Task: estimate the DFT (r2SCAN) result for Sn-segregated Ru(0001)/3C-SiC(111) coincidence interface, Si-terminated (one solute atom per 0.76 nm², matched at 4:3 surface cells, rotated by 30°, SiC strained by 1.4% and 1.4%) (remark: not checked against measurements; an idealized interface, with no sites tried inside the SiC).
Answer: lowest segregation energy, referenced to a substitutional site in bulk Ru (negative values favour segregation) -0.81 eV

Task: estimate the DFT (r2SCAN) result for Mg at the Ru(0001)/O-terminated α-quartz SiO2(0001) coincidence interface (one solute atom per 0.82 nm², matched at 13:4 surface cells, rotated by 13.9°, SiO2 strained by -0.9% and -0.9%) (remark: not checked against measurements; an idealized interface, with no sites tried inside the SiO2; a lower, rearranged form isn't counted).
Answer: lowest segregation energy, referenced to a substitutional site in bulk Ru (negative values favour segregation) -3.69 eV

Q: What does DFT (r2SCAN) give for Mg at the (11-23)[1-100] symmetric tilt grain boundary of hcp Ru (substituting for Ru 1.2 Å from the boundary plane, one solute atom per 0.83 nm²) (remark: this method missed its lab check)?
A: The solute segregation energy, referenced to a substitutional site in bulk Ru (negative values favour segregation) is -0.60 eV.

Q: What does DFT (PBEsol) give for Zn-segregated Ru(0001)/TaN(0001) coincidence interface, with TaN in the WC prototype and Ta-terminated (one solute atom per 1.01 nm², matched at 16:13 surface cells, rotated by 13.9°, TaN strained by 2.2% and 2.2%) (remark: not checked against measurements; an idealized interface, with no sites tried inside the TaN)?
A: The lowest segregation energy, referenced to a substitutional site in bulk Ru (negative values favour segregation) is -0.60 eV.

Q: What does DFT (r2SCAN) give for V at the coincidence interface of Ru(0001) with Ti-terminated TiN(111) (one solute atom per 1.01 nm², matched at 16:13 surface cells, rotated by 13.9°, TiN strained by 0.3% and 0.3%) (remark: not checked against measurements; an idealized interface, with no sites tried inside the TiN)?
A: The lowest segregation energy, referenced to a substitutional site in bulk Ru (negative values favour segregation) is -0.12 eV.

Q: What does RPBE+D4 give for fluorine at the coincidence interface joining Ru(0001) to a graphene bilayer (one solute atom per 0.82 nm², matched at 13:16 surface cells, rotated by 13.9°, graphene strained by -1% and -1%) (remark: not checked against measurements; an idealized interface, with no sites tried inside the graphene; its dispersion energy is unsure; its electronic state is unsure)?
A: The lowest segregation energy, referenced to a substitutional site in bulk Ru (negative values favour segregation) is -3.31 eV.